Q: What does HSE06 give for Ba1 Cs1 F3 (C2/c)?
A: The calculated band gap is 7.59 eV.

Q: What does r2SCAN give for Pd1 Pt1 V6 (Pm-3)?
A: The largest spin moment within a sphere is 0.82 μB.